compound  symmetry  case  functional  remark  Lu 4d core-level shift with respect to Lu_Hf in the -1 charge state [eV]  Lu 4d initial-state CLS vs. Lu_Hf (q = -1) [eV]  final-state relaxation contribution to the Lu 4d BE shift (reference: Lu on the Hf sublattice at charge -1) [eV]
monoclinic hafnium oxide  P21/c, #14  Lu substitutional on Hf neighboring a F substitutional on O, charge 0, on the O site with 3 Hf at 2.04 to 2.14 Å, atom: Lu with 6 O at 2.13 to 2.31 Å and 1 F at 2.22 Å, part of the defect  r2SCAN ΔSCF  such values missed their lab check, which had only other elements  0.54  0.48  0.06